First-principles data

Within GGA-PBEsol, δ-TiCu (P4/mmm) (+3.6% axial strain in the [100] direction) (remark: doubtful: the average over energy may be far from the value at the Fermi level itself, and can even change the other way) is found to have a DOS near E$_F$ (about ±0.2 eV) of 1.123 states/eV per atom.
GaBSb$_2$ (R3m) was studied in GGA-PBEsol, where its DOS near E$_F$ (about ±0.2 eV) equals 0.042 states/eV per atom.
Within revTPSS, Cs$_2$AuBiI$_6$ (P4/mmm) (remark: doubtful) is found to have a DOS near E$_F$ (about ±0.2 eV) of 0.165 states/eV per atom.
Sr3Hg (Fm-3m) (on the lattice of Sr3In) was studied in LDA+SOC, where its DOS near E$_F$ (about ±0.2 eV) equals 0.966 states/eV per atom and its avg. Fermi velocity v$_F$ equals 2.725 10⁵ m/s.
Mg$_2$TlCd (F$\bar{4}$3m) was studied in r²SCAN, where its DOS near E$_F$ (about ±0.2 eV) equals 0.442 states/eV per atom.
ordered Ta$_{0.5}$Nb$_{0.5}$S$_{1.5}$Se$_{0.5}$ (P3m1) (+1.6% (0001) biaxial strain, out-of-plane dimension fixed) was studied in GGA-PBEsol, where its DOS near E$_F$ (about ±0.2 eV) equals 0.851 states/eV per atom.
TaMoCuAl5 (P4/mmm) (-1% biaxial strain in the (001) plane) was studied in optB88-vdW, where its DOS near E$_F$ (about ±0.2 eV) equals 0.377 states/eV per atom.
Within LDA, TaWCo$_6$ (P$\bar{6}$m2) is found to have a DOS near E$_F$ (about ±0.2 eV) of 0.974 states/eV per atom.
Within GGA-PBEsol, L10 NiZn (P4/mmm) (-2.4% biaxial strain in the (001) plane) is found to have a DOS near E$_F$ (about ±0.2 eV) of 0.351 states/eV per atom and an avg. Fermi velocity v$_F$ of 6.843 10⁵ m/s.
ordered Zr$_{0.5}$Hf$_{0.5}$N (P4/mmm) was studied in r²SCAN, where its DOS near E$_F$ (about ±0.2 eV) equals 0.303 states/eV per atom and its avg. Fermi velocity v$_F$ equals 10.29 10⁵ m/s.
PaIr3 (Pm-3m) (+1.2% biaxial strain in the (001) plane) was studied in WC, where its DOS near E$_F$ (about ±0.2 eV) equals 0.493 states/eV per atom and its avg. Fermi velocity v$_F$ equals 6.075 10⁵ m/s.
Within TPSS, Zr2Rh4AlPb (R-3m) is found to have a DOS near E$_F$ (about ±0.2 eV) of 0.606 states/eV per atom.
IrPdSi$_2$ (Pmn2$_1$) was studied in GGA-PBE, where its DOS near E$_F$ (about ±0.2 eV) equals 0.187 states/eV per atom.
HfSi$_2$C$_2$Sn (P3m1) was studied in PW91+SOC, where its DOS near E$_F$ (about ±0.2 eV) equals 0.362 states/eV per atom.
Within GGA-PBEsol, TaNb (P4/nmm) is found to have a DOS near E$_F$ (about ±0.2 eV) of 1.474 states/eV per atom.
Ti$_6$O (P$\bar{3}$1m) was studied in WC, where its DOS near E$_F$ (about ±0.2 eV) equals 0.747 states/eV per atom.
RuSTe (Cm) (-2% biaxial strain parallel to (001)) was studied in GGA-PBEsol, where its DOS near E$_F$ (about ±0.2 eV) equals 0.630 states/eV per atom, its ΔE vs. the undeformed cell equals 10.40 meV per atom and its direction-averaged in-plane stress σ$_{ip}$ (positive for tension) equals -4.086 GPa.
Within WC, ordered In$_{0.5}$Ga$_{0.5}$P$_{0.5}$Sb$_{0.5}$ (R3m) is found to have a DOS near E$_F$ (about ±0.2 eV) of 0.148 states/eV per atom.
rock salt NbN was studied in AM05, where its DOS near E$_F$ (about ±0.2 eV) equals 0.440 states/eV per atom and its avg. Fermi velocity v$_F$ equals 8.753 10⁵ m/s.
VSnHfSe$_6$ (P3m1) was studied in r²SCAN, where its DOS near E$_F$ (about ±0.2 eV) equals 0.290 states/eV per atom, its electron spin polarization in an energy window around E$_F$ equals 72.93 % and its largest atomic spin magnetic moment equals 1.488 μ_B.
Within r²SCAN, theta-Ni2Si (P63/mmc) (at 6 GPa) is found to have a DOS near E$_F$ (about ±0.2 eV) of 0.530 states/eV per atom.
Within AM05, Hf$_2$S (P6$_3$/mmc) is found to have a DOS near E$_F$ (about ±0.2 eV) of 0.447 states/eV per atom.
Zn6P3As (R-3m) was studied in GGA-PBE, where its DOS near E$_F$ (about ±0.2 eV) equals 0.148 states/eV per atom.
ordered Hf$_{0.6}$Ti$_{0.4}$N (Immm) was studied in GGA-PBE, where its DOS near E$_F$ (about ±0.2 eV) equals 0.339 states/eV per atom.